First-principles data

According to MACE-MPA-0 (machine-learned potential), IrPtCo2Si4 (space group Pm) (1 + 1 superlattice) has a B0 of 186 GPa. According to MACE-MPA-0 (machine-learned potential), Ir4Pd3Au3 (space group Pmmm, #47) ((1+1) SL) has a B0 of 208 GPa.